First-principles data

Task: estimate the r2SCAN result for a Ga atom (bonded to 4 O; 3.47 Å from the defect) at an O vacancy (charge +2; the missing O was bonded to 1 In, 1 Ga and 2 Zn; nearest metals Zn at 2.4 Å, Zn at 2.4 Å, Ga at 2.6 Å, Zn at 3.3 Å and Ga at 3.4 Å) in amorphous multicomponent oxide with In, Ga and Zn cations in a mole ratio of 1:1:2 (remark: such values missed their lab check; a learned potential made the glass; includes a lasting rearrangement of the glass).
Answer: quadrupole coupling C_Q of ⁷¹Ga -13.9 MHz and field-gradient asymmetry η 0.36

Task: estimate the PBE0-D3(BJ) result for the gas-phase reaction CH3CHCH2 → CH2CHCH2 + H.
Answer: reaction enthalpy at 298 K 348.0 kJ/mol and reaction entropy at 298 K and 1 bar 108 J/(mol K)

Q: What does r2SCAN + harmonic transition-state theory give for a dangling bond of Si3≡Si• type near the Si(001)/HfO2 interface (0.6 Å into the Si from interface 1, the upper (001) face of Si against HfO2, total charge 0, reaction: Si-H → bare Si + H in a nearby bond) (remark: one path at one site in one model; the products have a lower arrangement; only H's modes are counted; no tunnelling; the same calculation in HSE06 missed its lab check)?
A: The kinetic isotope effect on the reverse rate, hydrogen over deuterium (at 125 °C) is 1.8 and the kinetic isotope effect on the reverse rate, hydrogen over deuterium (at 400 °C) is 1.6.

Q: What does rev-vdW-DF2//r2SCAN+rVV10 give for the reaction MoCl5 → MoCl4* + Cl* at a full inhibitor layer of (dimethylamino)trimethylsilane (bound by SiMe3(NMe2) + H* → SiC3H9* + C2H7N; 3.0 per nm²) on hydroxylated monoclinic ZrO2(-111), with 4.5 bridging OH per nm² (1.33 nm² cell) (remark: not checked against measurements; in the adsorbed product the ligand only bridges to the surface)?
A: The reaction energy (from the separated reactants to the adsorbed products) is 0.19 eV.

Q: What does HISS give for vacant O site near the boundary between non-crystalline HfO2 and non-crystalline InGa3Zn2O8 (z = 2.5 Å into a-InGa3Zn2O8 (z = 0 at interface 1), bonding neighbors: 2 Ga, 1 In) (remark: one site in one model; one charge is only metastable; the glass itself may hold the carrier; includes a wider rearrangement of the stack; not converged with the cell's size; a lower structure may be missing; the same calculation in HSE06 missed its lab check)?
A: The transition level above valence band of amorphous InGa3Zn2O8 (+2/+1) is 3.94 eV.

Task: estimate the detailed balance with unit sticking on rev-vdW-DF2 result for C2H2 adsorbed on Al-terminated θ-CuAl2(001) (remark: this method missed its lab check on binding energies).
Answer: log10 of the desorption rate constant in s⁻¹ (200 °C) -6.4, log10 of the desorption rate constant in s⁻¹ (300 °C) -2.4 and log10 of the desorption rate constant in s⁻¹ (400 °C) 0.4

Task: estimate the HSE06 result for interstitial H near the interface of Si4O5N2 on Si(001) (8.2 Å into the Si from interface 2, bonded to 2 Si at charge +1, bonded to 1 Si at charge -1) (remark: one site in one model; a metastable level; this method missed its lab check).
Answer: vertical level above valence band of Si (charge +1 to 0) 0.99 eV, relaxation energy after the vertical transition (charge +1 to 0) 0.08 eV, vertical level above valence band of Si (charge 0 to +1) 0.83 eV, relaxation energy after the vertical transition (charge 0 to +1) 0.08 eV and mass-weighted displacement ΔQ between the charge states (+1/0) 1.0 amu^½ Å

Task: estimate the r2SCAN result for an O atom (neighbours Zn at 1.91 Å (which has 4 O), Zn at 1.95 Å (3 O), Zn at 1.97 Å (4 O), Zn at 2.11 Å (4 O); 2.5 Å from the defect) at an O vacancy holding two H (charge +1; as two H on metals; the missing O was bonded to 1 In and 3 Zn; nearest metals Zn at 1.7 Å, In at 1.9 Å, Zn at 2.2 Å, Zn at 2.7 Å and In at 3.2 Å) in amorphous InZnO_x (In/Zn = 1/2) (remark: a learned potential made the glass; this form is never the stable one in HSE06).
Answer: isotropic ¹⁷O hyperfine coupling -23.1 MHz, principal ¹⁷O hyperfine value (smallest in size) -8.4 MHz, principal ¹⁷O hyperfine value (middle in size) -8.7 MHz and principal ¹⁷O hyperfine value (largest in size) -52.3 MHz

Task: estimate the ωB97M-V/C-PCM//B3LYP-D4 result for the rupture of the Si–N linkage upon H2PO4⁻ attack on Si(OH)3–N(SiH3)2 (a molecular model of silicon nitride) in aqueous media (3 additional explicit water molecules, 1 M etchant, associative mechanism) (remark: this method missed its lab check).
Answer: Gibbs energy of the reactant complex relative to the separated reactants (25 °C) 1.9 kJ/mol, Gibbs energy of the first transition state relative to the separated reactants (Si-O forms, 25 °C) 31.6 kJ/mol, Gibbs energy of the first intermediate relative to the separated reactants (adduct, 25 °C) 29.5 kJ/mol, Gibbs energy of the second transition state relative to the separated reactants (H transfer, 25 °C) 63.3 kJ/mol, Gibbs energy of the second intermediate relative to the separated reactants (adduct, 25 °C) 19.7 kJ/mol and Gibbs energy of the third transition state relative to the separated reactants (Si-N breaks, 25 °C) 18.9 kJ/mol

Q: What does transition-state theory on ωB97M-V//r2SCAN+rVV10 give for (cyclopentadienyl)trimethoxohafnium adsorbed on methyl-terminated amorphous SiO2 with residual OH (2.8 Si-CH3 and 1.4 OH per nm²), a model of SiOCH (slab cell with a surface area of 1.45 nm²) (remark: not checked against measurements; one patch of a glass that a learned potential made; the slab may have a lower form)?
A: The Arrhenius activation energy of molecular desorption (250 °C) is 1.10 eV, the log10 of the rate constant of molecular desorption in s⁻¹ (150 °C) is 8.5, the log10 of the rate constant of molecular desorption in s⁻¹ (250 °C) is 11.1 and the log10 of the rate constant of molecular desorption in s⁻¹ (350 °C) is 12.7.

Q: What does rev-vdW-DF2 give for HF(ads) on Si-terminated WSi2(112), tetragonal phase (remark: this method missed its lab check)?
A: The adsorption energy (negative if bound) is -0.26 eV.

Q: What does unimolecular rate theory on r2SCAN-D4//PBE0-D3(BJ) give for gaseous CH3N(CH3)CH2CH2NCH2 (at 10 Pa with 100 Pa N2 as the bath gas) (remark: the same calculation in ωB97M-V missed its lab check on main-group rates; faster routes may be missing)?
A: The log10 of an upper bound on the total one-step unimolecular decomposition rate in s⁻¹ (100 °C) is -14.0, the log10 of an upper bound on the total one-step unimolecular decomposition rate in s⁻¹ (200 °C) is -6.8, the log10 of an upper bound on the total one-step unimolecular decomposition rate in s⁻¹ (300 °C) is -2.1, the log10 of an upper bound on the total one-step unimolecular decomposition rate in s⁻¹ (400 °C) is 1.2 and the temperature at which an upper bound on the total one-step unimolecular decomposition rate reaches 0.01 s⁻¹ is 300 °C.